DFT results

Calculations on Al(CH3)3 adsorbed on Al/Ni-terminated NiAl(110) precovered with 8.5 CO per nm² (0.94 nm² cell) with r2SCAN+rVV10//rev-vdW-DF2 (remark: the same calculation in rev-vdW-DF2 missed its lab check on clean surfaces; it may split as it lands) yield an adsorption energy (negative values indicate binding) of -0.43 eV. With LAK on r2SCAN geometries, we obtain for a Zn atom (bonded to 4 O; 2.70 Å from the defect) at interstitial H (charge -1; as H on metal; nearest metals Zn at 1.7 Å, Zn at 1.7 Å, Ga at 2.6 Å, Zn at 2.7 Å and Ga at 3.0 Å) in amorphous In-Ga-Zn oxide (In:Ga:Zn = 1:3:6) (remark: such values missed their lab check; a learned potential made the glass; usually not the lowest form at this charge) a C_Q(⁶⁷Zn) of 33.8 MHz. With optB88-vdW//rev-vdW-DF2, we obtain for the reaction Al(CH3)3Cl* → Al(CH3)3* + Cl* on Co(0001) (remark: the same calculation in rev-vdW-DF2 missed its lab check; a bond is so stretched that an adsorbate may be little more than its pieces; only an estimate, as no saddle converged; a reactant or product has no intact minimum) an E_TS − E_IS, with the adsorbed reactant as initial state of 0.16 eV. Calculations on the surface step CCHCHO* + O* → CCHCO* + OH* on the (111) face of iridium with RPBE//rev-vdW-DF2 yield a ΔE‡ from the separately adsorbed reactants of 1.72 eV. With HSE06 ΔSCF on r2SCAN geometries, we obtain for an In atom (neighbours O at 2.14, 2.14, 2.18, 2.23, 2.30 and 2.55 Å; nearest metal Ga at 3.12 Å) in amorphous In-Ga oxide (In:Ga = 2:1) (defect-free, quenched sample 1) (remark: not checked against measurements; a learned potential made the glass) an In 3d binding energy relative to the average for indium in the defect-free film of -0.09 eV. With DFT-LDA, we obtain for Al₀.₇₅Sc₀.₂₅N (wurtzite), Zr content 6.25% of cation sites, compensating cation vacancies 2.08% of cation sites ((0001) film, -2% epitaxial strain, one Al₃₂Sc₁₂Zr₃N₄₈ SQS supercell) (remark: not checked against measurements) a static k value perpendicular to the c-axis at fixed strain of 9.88 and a static dielectric tensor component ε_33 at fixed strain of 14.58. Calculations on an In atom (bonded to 5 O at 2.08 to 2.20 Å) in In-Ga-Zn oxide (amorphous, 4:2:3 metal atomic ratio) (quenched, defect-free, sample ID 1) with r²SCAN (remark: such values missed their lab check, which had only other elements; a learned potential made the glass) yield a ¹¹⁵In NQCC (C_Q) of 115 MHz and a η_Q of 0.61. With rev-vdW-DF2, we obtain for the surface reaction SiH₂CH₃_ads → SiHCH₃_ads + H_ads on CoSi(100), Co/Si termination (remark: this method missed its lab check) an E_TS − E_IS, with the adsorbed reactant as initial state of 0.13 eV. With r2SCAN+rVV10, we obtain for orthorhombic HfO₂ (space group Pbca, antipolar) (pinned to the (111) surface mesh of the polar phase at 0% biaxial strain, own lowest-energy film orientation) a V per cation of 32.97 Å^3 and a mean biaxial stress (tension positive) of 1.0 GPa. With harmonic transition-state theory on rev-vdW-DF2, we obtain for the reaction SiCl3CH3* → CH3* + SiCl3* on Si-terminated Mo3Si(110) (remark: this method missed its lab check on barriers; only an estimate, as no saddle converged; further bonds break past the saddle) a log10(k_f/s⁻¹) at 200 °C of -0.8, a log10(k_f/s⁻¹) at 300 °C of 1.5, a log10(k_f/s⁻¹) at 400 °C of 3.2, a log₁₀(k_−1/s⁻¹), reverse step, per site with θ = 1 for each reacting adsorbate, T = 300 °C of -5.0 and a log10 of the reactive sticking probability at 300 °C of -10.8. Calculations on an N atom (bonded to 2 C and Zr, and to Ru of the surface; one of 2 alike) of intact adsorbed Zr(NMe2)4 on Ru(0001), with a quarter layer of O in hcp hollows (2×2) (coverage 0.99 per nm²) with r2SCAN+rVV10 yield an internuclear distance of the nitrogen-carbon bond of 1.47 Å, an internuclear distance of the nitrogen-zirconium bond of 2.42 Å, a d(N–Ru_surf) of 2.24 Å and a z coordinate relative to the highest non-hydrogen atom of the slab without adsorbate of 1.1 Å. With rev-vdW-DF2//r2SCAN+rVV10, we obtain for the reaction AsH2C(CH3)3(g) → AsHC(CH3)3* + H* (dissociative adsorption) at two neighbouring atoms of a step's edge (bare Si and bare Si) on Si(001)-(2×1) with SB steps lacking rebonded edge atoms and H passivation away from the reaction site (surface supercell of 4.73 nm²) (remark: not checked against measurements) an E_ads before reaction (negative = bound) of -1.14 eV and a product energy referenced to the separated reactants of -2.50 eV.